{"compound": "TaMo3Te8", "space_group": "P-6m2", "method": "rev-vdW-DF2", "formation enthalpy [eV atom⁻¹]": -0.26}